DFT results

- D019 Ti3Sn (space group P63/mmc), Cd at the Sn position (Cd_Sn), 1 in 6: PBEsol substitution energy E_sub 1.38 eV